Calculated properties

Q: What does r2SCAN meta-GGA give for SbO(PO4) (C2/c)?
A: The high-frequency dielectric constant is 3.03, the ionic contribution to the dielectric constant is 4.08, the real part of the refractive index is 1.74, the birefringence is 0.056, the sub-bandgap reflectance is 0.073 and the electronic part of the polarisability (α$_{el}$) is 8.41 Å³ per formula unit.

Q: What does r2SCAN meta-GGA give for Ag2MoO4 (Fd-3m)?
A: The high-frequency dielectric constant is 4.81, the ionic contribution to the dielectric constant is 5.20, the real part of the refractive index is 2.19, the birefringence is 0.000, the sub-bandgap reflectance is 0.139 and the electronic part of the polarisability (α$_{el}$) is 13.4 Å³ per formula unit.

Task: estimate the r2SCAN meta-GGA result for chalcopyrite AgAlSe2 (I-42d).
Answer: high-frequency dielectric constant 6.11, ionic contribution to the dielectric constant 2.35, real part of the refractive index 2.47, birefringence 0.065, sub-bandgap reflectance 0.180 and electronic part of the polarisability (α$_{el}$) 14.8 Å³ per formula unit
Experimentally, it has a refractive index of 2.47 (chalcopyrite).

Q: What does r2SCAN meta-GGA give for PrZnSbO (P4/nmm)?
A: The high-frequency dielectric constant is 10.3, the ionic contribution to the dielectric constant is 13.2, the real part of the refractive index is 3.21, the birefringence is 0.504, the sub-bandgap reflectance is 0.276 and the electronic part of the polarisability (α$_{el}$) is 15.3 Å³ per formula unit.